Computed values

Cu2 O4 Ru1 [P-3m1, #164] | r2SCAN meta-GGA | formation energy from the elements -0.71 eV/atom
Ba2 Ni1 Ru1 Te6 [P21, #4] | r2SCAN meta-GGA | formation energy from the elements -0.96 eV/atom
As2 Ge2 Te5 [P-3m1, #164] | vdW-DF3-opt2 | formation energy from the elements -0.04 eV/atom
Mo4 Ni3 Si5 [Amm2, #38] | r2SCAN meta-GGA | formation energy from the elements -0.40 eV/atom
Cu2 O3 V1 [C2/m, #12] | r2SCAN+U | formation energy from the elements -1.46 eV/atom
Fe3Rh4In [P4/mmm] | r2SCAN meta-GGA | formation energy from the elements -0.29 eV/atom
Te5 V1 Y2 [P-1, #2] | r2SCAN+rVV10 | formation energy from the elements -1.19 eV/atom
Cu1 N3 Ti2 [R-3m, #166] | r2SCAN meta-GGA | formation energy from the elements -1.25 eV/atom
Mg3 N2 Se2 V1 [P21/m, #11] | r2SCAN+rVV10 | formation energy from the elements -1.29 eV/atom
Mg1 Sc2 Te6 W1 [P21/m, #11] | r2SCAN+rVV10 | formation energy from the elements -0.81 eV/atom
Fe2 Ir1 Ni2 [Pmmn, #59] | r2SCAN meta-GGA | formation energy from the elements -0.09 eV/atom
Al2 Ni2 Si1 Y1 [P6/mmm, #191] | r2SCAN meta-GGA | formation energy from the elements -0.69 eV/atom
CdMnGeO4 [Pnma] | r2SCAN+U+rVV10 | formation energy from the elements -1.81 eV/atom
C2 Co1 Li1 O6 [R-3, #148] | r2SCAN+U | formation energy from the elements -1.61 eV/atom
MgCd2Ge3P6 [I-42d] | HSE06 hybrid DFT | formation energy from the elements -0.24 eV/atom
PdSc2O4 [Pbcn] | r2SCAN meta-GGA | formation energy from the elements -2.77 eV/atom
Cu2 Mo2 O5 [Pmma, #51] | r2SCAN meta-GGA | formation energy from the elements -1.57 eV/atom
Mn2 Te5 Y2 [P-4m2, #115] | r2SCAN+rVV10 | formation energy from the elements -1.15 eV/atom
Ba3 Mo1 S6 [P1, #1] | r2SCAN meta-GGA | formation energy from the elements -1.70 eV/atom
Bi3 Y5 [P63/mcm, #193] | r2SCAN+rVV10 | formation energy from the elements -0.89 eV/atom
Cr3 O4 [I41/amd, #141] | r2SCANh | formation energy from the elements -2.33 eV/atom [measured: Cr3 O4 (phase not stated): formation enthalpy = -1417.5 kJ/mol (298 K)]
Be2 Br6 Pd1 [Pmna, #53] | optB86b-vdW | formation energy from the elements -0.75 eV/atom
O2 Sc2 Sr1 [P4/mmm, #123] | r2SCAN meta-GGA | formation energy from the elements -2.40 eV/atom
La1 Mg1 O4 Y1 [Pnma, #62] | r2SCAN meta-GGA | formation energy from the elements -3.48 eV/atom